Calculated properties

Calculations on In4GaP2Sb3 [R3m] (+2.4% equibiaxial strain in (0001), other strain components zero) with HSE06 yield a strain energy of 13.09 meV atom⁻¹ and an average in-plane stress (tensile positive) of 2.761 GPa.
Calculations on 4H-silicon carbide [P63mc] (+1.6% [11-20] uniaxial strain) with LDA yield a strain energy of 3.744 meV atom⁻¹ and a uniaxial stress σ (positive in tension) of 7.396 GPa.
Calculations on SbS2 [C2/m] ((001)-plane biaxial strain: -1%) with r²SCAN+rVV10+SOC yield a strain energy of 1.446 meV atom⁻¹ and an average in-plane stress (tensile positive) of -1.008 GPa.
Calculations on RbK2InCl4 [P2/m] ((001)-plane biaxial strain: -0.75%) with PET-OMat-S (machine-learned potential) yield a strain energy of 0.289 meV atom⁻¹ and an average in-plane stress (tensile positive) of -0.181 GPa.